crystal  space group  case  method  result
NbAgCo4  F-43m  on the lattice of NbAgCu4  HSEsol  calculated E<sub>gap</sub> 0.00 eV
BeZn3SeTe3  Cm  -  r2SCAN+SOC  calculated minimum direct energy gap 1.321 eV
LuH<sub>2</sub>S<sub>2</sub>Cl  P2<sub>1</sub>/m  -  hybrid DFT (HSE06)  calculated E<sub>gap</sub> 3.45 eV
ScRhCuZn  F-43m  -  optB88-vdW  electronic density of states near the Fermi level (within about 0.2 eV) 0.602 states/eV per atom; ⟨v<sub>F</sub>⟩ 4.894 10⁵ m/s